Measurements on La (P63/mmc) find a bulk modulus of 24.5 GPa. According to PBEsol, dhcp lanthanum has an incompressibility of 27 GPa.